ordered In0.5Al0.5Sb [R3m, No. 160] (using the InGaSb2 cell parameters) was studied in r2SCAN, where its lowest optical phonon at the zone centre (negative if imaginary) equals 31.04 cm⁻¹.

Hf4PtAg [P4/mmm, No. 123] was studied in LDA, where its formation energy equals -0.5 eV per atom.

MgHfIrGa [F-43m] was studied in HSE06, where its lowest optical phonon at the zone centre (negative if imaginary) equals 93.42 cm⁻¹.

Within PBEsol, BaSrMgAs2 [Cmc2_1, No. 36] (remark: doubtful) is found to have a mean electronic relative permittivity of 9.299, a mean lattice thermal conductivity at 300 K of 2.298 W/(m K), a mean lattice thermal conductivity at 300 K with a single isotope of each element of 2.311 W/(m K) and a long-wavelength refractive index (mean over directions) of 3.049.

AlPS4 [I-4] (+1% biaxial strain in the (001) plane) was studied in PET-OMat-S (machine-learned potential), where its mean lattice thermal conductivity at 300 K equals 7.671 W/(m K), its lattice thermal conductivity across the c axis at 300 K equals 7.655 W/(m K), its lattice thermal conductivity along the c axis at 300 K equals 7.702 W/(m K) and its mean lattice thermal conductivity at 300 K with a single isotope of each element equals 7.727 W/(m K).

ordered MgSe0.25Te0.75 [I-42m, No. 121] was studied in LDA, where its volume equals 31 Å³ per atom.

Be4SO3 [Amm2, No. 38] (+2% biaxial (001) strain at constant perpendicular cell length) was studied in optB86b-vdW, where its calculated smallest direct gap equals 3.024 eV.

Within LDA, ordered Ga0.75Al0.25Sb [Amm2, No. 38] (+1.2% [001] uniaxial strain) is found to have an energy relative to the unstrained cell of 0.802 meV/atom and a uniaxial stress, positive in tension of 0.775 GPa.

Within HSE06, L12 Fe3Pt (+3% (111) biaxial strain) is found to have a calculated band gap of 0.0 eV.

IrWO5 [Amm2, No. 38] was studied in LDA, where its formation energy equals -1.8 eV per atom.

Within r2SCAN, Ir3Ru [P4/mmm, No. 123] is found to have a density of 20.06 g/cm³, a mean distance to the nearest neighbour of 2.694 Å, a lattice constant a of 2.707 Å, a lattice constant c of 7.659 Å and a mean distance from the Ru site to its 12 nearest neighbours of 2.695 Å.

Within HSE06+D3(BJ), PoCl [C2/m] (+2.25% biaxial strain in the (001) plane, other dimensions held) is found to have a lowest optical phonon at the zone centre (negative if imaginary) of 32.65 cm⁻¹.

Within HSE06, LiGeN [P6_3mc, No. 186] is found to have a calculated smallest direct gap of 3.247 eV.

Within r2SCAN, ordered Mg0.5Zn0.5O [Cmmm, No. 65] (+1% (001) biaxial strain) is found to have a volume of 12 Å³ per atom.

Within SOGGA, W3Fe [R-3m] is found to have a volume of 15 Å³ per atom.

ζ′-Au5Sn (under 20 GPa pressure) was studied in r2SCAN (remark: without LO-TO splitting), where its highest zone-center phonon frequency equals 180 cm⁻¹.

Within PBEsol, Mn2CdHgS3Se [Pm, No. 6] (using the Zn2CdHgS3Se cell parameters) is found to have a calculated band gap of 0.0 eV.

Lu2ZnIn [P4/mmm, No. 123] was studied in r2SCAN+rVV10+SOC, where its calculated band gap equals 0.0 eV.

Within PBEsol, Sc4PAsBiSb [P2/m, No. 10] is found to have a bulk modulus of 82 GPa.

Within HSE06, TiPt2Se4Te2 [P-3m1, No. 164] is found to have a net magnetic moment of 0.0 μB per atom.

Within HSE06, Ti2HfNbRu4 [P4/mmm, No. 123] is found to have a calculated band gap of 0.0 eV.

InSbV2O8 [P2, No. 3] (using the BiSbV2O8 cell parameters) was studied in HSE06, where its mean distance to the nearest neighbour equals 1.743 Å and its mean distance from the In site to its 4 nearest neighbours equals 2.051 Å.

Sn3GeO8 [P-4m2] was studied in rigid-ion Morse (force field), where its volume equals 12 Å³ per atom.

Within LDA, Hf2CuAl [Pmmm] is found to have a formation energy of -0.2 eV per atom.